DFT results

a 4-layer stack of GaSe in AbbA BccB CaaC AccA stacking, sites lettered from the bottom, anions in capitals; rev-vdW-DF2 (remark: not checked against measurements); lattice constant (fixed at the lone layer's): 3.783 Å; electrostatic potential step (vacuum above minus below): -46.9 mV; out-of-plane 2D polarization (positive upward): -0.415 pC/m
indium arsenide (InAs) (F$\bar{4}$3m), cleavage fracture on (111) planes, interlayer spacing 2.65 Å at the cut, In termination on one face and As on the other; PBEsol on rescaled r2SCAN geometries (remark: not checked against measurements; may depend on the slab's thickness); rigid work of separation (both faces together, unrelaxed): 2.13 J/m²
interstitial H near the interface of Hf0.5Zr0.5O2/SiO2 on Si(001), 0.7 Å into the amorphous SiO2 from interface 1, the upper (001) face of Si against SiO2, bonded to 2 Si at charge +1, bonded to 1 Si at charge -1; hybrid DFT (HSE06) (remark: one site in one model; its rebonding leaves an atom further out short of a bond; this method missed its lab check); isotropic Si-29 hyperfine coupling of the atom with the most spin (charge state 0): -310.6 MHz
amorphous HfOF2, ligand transfer F* + HCl → Cl* + HF, which hands Cl to a top Hf atom (originally bonded to 6 F), 1.39 nm² cell; r2SCAN+rVV10 (remark: one site of one small amorphous model); Cl-Hf distance at the transition state (a bond that the reaction forms): 2.64 Å; H-F distance at the transition state (a bond that the reaction forms): 1.25 Å; H-Cl distance at the transition state (a bond that the reaction breaks): 1.47 Å; F-Hf distance at the transition state (a bond that the reaction breaks): 2.05 Å; lower bound on the transition state's imaginary frequency: 330 cm-1
alpha-Al2O3 (R-3c), C on Al's site next to a vacancy of O, net spin 1 μB at charge 0 and 2 μB at charge -1; HISS (remark: it has rearranged away from the named sites; one charge is never the lowest (negative U); the same atoms are lower as another defect); mass-weighted displacement ΔQ between the charge states (0/-1): 3.69 amu^½ Å; largest displacement of an atom between the charge states (0/-1): 0.71 Å
amorphous In-Ga-Zn oxide (In:Ga:Zn = 4:1:1), O atom (bonded to 3 In; 3.11 Å from the defect) at an O vacancy holding one H (charge +1; as H on metal; the missing O was bonded to 4 In; nearest metals In at 2.1 Å, In at 2.2 Å, In at 2.3 Å, In at 2.8 Å and In at 3.8 Å); DFT (r2SCAN) (remark: not checked against measurements; a learned potential made the glass; without the cell's charged background, about 0.2 eV higher per unit of positive charge; with the core hole its sign may differ); initial-state O 1s binding-energy shift (relative to its element's mean in the defect-free film): -0.44 eV; initial-state O 1s binding-energy shift (relative to the same atom without the defect): 0.08 eV
amorphous ZrO$_2$ film on amorphous Al$_2$O$_3$, O atom (bonded to 2 Al at 1.73 to 1.76 Å with an angle of 115°; 3.3 Å from the defect's centre; 4.7 Å into the amorphous Al2O3 from the other interface) at an O vacancy (charge 0; 5.2 Å into the amorphous Al2O3 from the interface) in a stack; PBEsol ΔSCF on HSE06 geometries (remark: atoms' shifts narrowly missed their lab check; one small model of the interface; includes this model's interface dipole); core-level O 1s binding-energy shift (relative to the mean line inside the amorphous ZrO2 without the defect): 0.28 eV; initial-state part of the O 1s shift (relative to the mean line inside the amorphous ZrO2 without the defect): -0.65 eV; final-state (screening) part of the O 1s shift (relative to the mean line inside the amorphous ZrO2 without the defect): 0.93 eV
near-interface C_Si in SiO$_2$/4H-SiC (polar faces), 2.3 Å into the amorphous SiO2 from interface 2, the C face, (000-1), of 4H-SiC against SiO2, at a site bonded to 4 O, Fermi level at the VBM of 4H-SiC, against graphite and Si; HISS (remark: one site in one model; includes a wider rearrangement of the stack; involves a charge that breaks a bond of the interface's own; not converged with the cell's size; not checked against measurements); formation energy (charge -1): 10.96 eV; formation energy (charge -2): 13.90 eV
Rh (Fm-3m), Ru-O pair (Ru on Rh's site and interstitial O), 108-site supercell; PBEsol on rescaled r2SCAN geometries (remark: not checked against measurements; only an order of magnitude, with no vibrational entropy); log10 of the equilibrium pairing constant (the pairs' concentration over the product of the lone atoms', all per host atom, in dilute solution at 100 °C): 2.5; log10 of the equilibrium pairing constant (the pairs' concentration over the product of the lone atoms', all per host atom, in dilute solution at 400 °C): 1.8
OH-terminated α-cristobalite SiO$_2$(101) with 4.9 OH nm⁻² as single silanols, reaction Ge-O-H* + Ti(OMe)4 → Ge-O-Ti(OMe)3* + MeOH (next cycle's ligand exchange; following O-H* + GeCl4 → O-GeCl3* + HCl and then O-GeCl3* + H2O → O-GeCl2(OH)* + HCl and then O-GeCl2(OH)* + H2O → O-GeCl(OH)2* + HCl and then O-GeCl(OH)2* + H2O → O-Ge(OH)3* + HCl; the grafted Ge is bonded to one O of the surface), simulation box cross-sectional area: 1.63 nm2; transition-state theory on rev-vdW-DF2//r2SCAN+rVV10 (remark: r2SCAN+rVV10 missed its lab check on barriers; the products lie above the transition state); log10 of the rate constant of crossing the barrier in s⁻¹ (from the adsorbed state, 100 °C): 6.4; log10 of the rate constant of crossing the barrier in s⁻¹ (from the adsorbed state, 200 °C): 7.6; log10 of the rate constant of crossing the barrier in s⁻¹ (from the adsorbed state, 300 °C): 8.4; log10 of the rate constant of crossing the barrier in s⁻¹ (from the adsorbed state, 400 °C): 8.9
gallium arsenide (GaAs), Ir interstitial, charge +2, spin 1/2, about Cs symmetry, nucleus: Ga with 4 As at 2.44 to 2.47 Å, 4.1 Å from the atom with the most spin, mean of 2 alike; PBEsol on HSE06 geometries; net spin on the atom (in its Voronoi cell): 0.025 electrons
C-type scandium oxide, F at the O position adjacent to a vacancy on the O sublattice, charge -1, atom: Sc with 4 O at 2.05 to 2.22 Å and 1 F at 2.55 Å, 2.0 Å from the defect; DFT (r2SCAN) (remark: leaves out electrons in basins with no nucleus); Bader charge of Sc (ground state): 1.37 e; change in the Bader charge of Sc (from the perfect crystal): -0.70 e
amorphous In-Zn oxide (In:Zn = 1:1), In atom (bonded to 5 O at 2.09 to 2.27 Å), defect-free, quenched sample 5; r2SCAN with semicore states (remark: such values missed their lab check, which had only other elements; a learned potential made the glass); quadrupole coupling C_Q of ¹¹⁵In: -292 MHz
hydroxylated anatase TiO$_2$(001) surface (4.7 terminal OH/nm²), C atom (bonded to 3 H and N; 5.4 Å above the adsorbate-free surface's top heavy atom; one of 4 alike) of intact adsorbed HfCp(NMe2)3, surface coverage 0.78 nm⁻²; r2SCAN+rVV10 (remark: the real surface's full reconstruction is left out; at best metastable, as a reacted form is lower); shortest bond length C-H: 1.09 Å; longest bond length C-H: 1.10 Å; bond length C-N: 1.45 Å
gas-phase ligand exchange Cu(iPr-amd) + SiCl4 → CuCl + SiCl3N(C(CH3)(NCH(CH3)2))(CH(CH3)2), iPr-amd: N,N'-diisopropylacetamidinate; ωB97M-V//ωB97X-D3(BJ) (remark: not checked against measurements); reaction enthalpy at 298 K: -64.5 kJ/mol; Gibbs energy of reaction at 100 °C and 1 bar: -57.3 kJ/mol; Gibbs energy of reaction at 200 °C and 1 bar: -55.4 kJ/mol; Gibbs energy of reaction at 300 °C and 1 bar: -53.4 kJ/mol; Gibbs energy of reaction at 400 °C and 1 bar: -51.6 kJ/mol
layered hexagonal AlN co-doped with 16.7 cat% Ca and 16.7 cat% Hf, held flat, epitaxially strained to the (0001) plane of the wurtzite phase at +3% biaxial strain, single Al$_{32}$Ca$_8$Hf$_8$N$_{48}$ SQS; HSE06 on r2SCAN+rVV10 geometries (remark: not checked against measurements); energy relative to the wurtzite film: 154.9 meV per formula unit